Computed values

DFT-LDA gives tetragonal (P42/nmc) Hf0.5Zr0.5O2 with Ba on 3.12% of the cation sites and compensating vacancies on 1.56% of the O sites (clamped to the polar phase's (111) plane at +2% biaxial strain, in its own lowest orientation, one quasi-random Zr16Hf15BaO63 cell) (remark: the same calculation in r2SCAN+rVV10 missed its lab check; the tetragonal cell is distorted, and is tetragonal only on average) a mean static permittivity (at fixed strain) of 28.6, a static permittivity normal to the film (at fixed strain, with its fourfold axis at about 55° to the film's normal) of 26.3, a lowest principal static permittivity (at fixed strain) of 24.1, a middle principal static permittivity (at fixed strain) of 28.5 and a highest principal static permittivity (at fixed strain) of 33.1.

r2SCAN+SOC + a Boltzmann size-effect model gives L12 NbRu3 (space group Pm-3m) (averaged over orientations, single crystal with fully diffuse surfaces) (remark: not checked against measurements; its bulk resistivity comes from a calculation that missed its lab check) a thin-film resistivity at 295 K (5 nm thick) of 18.6 μΩ cm, a thin-film resistivity at 295 K (10 nm thick) of 15.9 μΩ cm, a thin-film resistivity at 295 K (20 nm thick) of 14.5 μΩ cm and a thin-film resistivity at 295 K (50 nm thick) of 13.7 μΩ cm.

r2SCAN+rVV10 with PBEsol's Born charges and ε∞ predicts that a perovskite SrTiO3/CaZrO3 (110) superlattice (1 and 1 cation planes in turn, stress-free, space group Ccc2, pseudocubic axes a ≤ b, single domain at 0 K and fixed strain) (remark: this method missed its lab check; the cell is polar, so this may be a frozen ferroelectric's response; omits the quantum motion that keeps real SrTiO3 non-polar) has a lowest principal static permittivity of 23.4, a middle principal static permittivity of 43.0 and a highest principal static permittivity of 48.5.

rev-vdW-DF2 predicts that CH3C(CH2)NH* on Cu(111) (remark: this method missed its lab check) has a formation energy (against CH4(g), NH3(g) and H2(g)) of 2.89 eV.

r2SCAN-D4//PBE0-D3(BJ) predicts that gaseous Fe(dmp)3 (dmp: 3-dimethylaminopropyl) (remark: a ground state's spin is unsure) has an energy of the sextet relative to the quartet of 36.6 kJ/mol and an energy of the doublet relative to the quartet of 41.7 kJ/mol.

B2GP-PLYP-D3(BJ)//ωB97X-D3(BJ) gives the gas-phase dissociative ionization e⁻ + [TaCl5]2 → TaCl5⁺ + TaCl5 + 2 e⁻ (remark: not checked against measurements) a thermochemical threshold energy at 0 K of 11.26 eV.

r2SCAN + transition-state theory with r2SCAN vibrations gives dipalladium silicide (space group P-62m, No. 189) (exactly stoichiometric) (remark: this method missed its lab check on diffusion in compounds; the vibrations may not be converged with the k-points; the crystal distorts easily, so it may depend on the cell; may be far off, as the crystal is nearly unstable; a lower path may exist) a log10 of the net-transport (not tracer) diffusivity of Si in cm²/s at 100 °C (along c) of -16.2, a log10 of the net-transport (not tracer) diffusivity of Si in cm²/s at 300 °C (along c) of -13.1, a log10 of the net-transport (not tracer) diffusivity of Si in cm²/s at 400 °C (along c) of -12.5 and a prefactor of the net-transport (not tracer) diffusivity of Si (along c) of 5e-09 cm²/s.

DFT (r2SCAN) gives off-center Cl on the Al site in zirconium trialuminide (space group Pm-3m, No. 221) a relaxation volume (216-site supercell) of 11.4 Å³, a distance from the defect atom to the nearest Al atom of 2.36 Å, a displacement of the Cl defect atom from the center of its site of 0.74 Å and a Bader charge of the Cl defect atom of -1.07 e.